DFT results

DFT-r2SCAN gives La4PdIn12 in Im-3m a small-sphere absorption in water over the 400–700 nm range of 17 μm²/μm³ and a small-sphere absorption in water over the 700–1350 nm range of 3.4 μm²/μm³.
DFT-r2SCAN predicts that Mg4ZrAu5 in P4/mmm has a small-sphere absorption in water over the 400–700 nm range of 16 μm²/μm³ and a small-sphere absorption in water over the 700–1350 nm range of 3.0 μm²/μm³.